Simulation summary

At the DFT (r2SCAN) level, the (100) surface of SrCa2Zn2 (space group Cmmm) (4.4 Å film) shows an electronic DOS in a window of about ±0.2 eV centered on the Fermi energy of 0.847 states/eV per atom.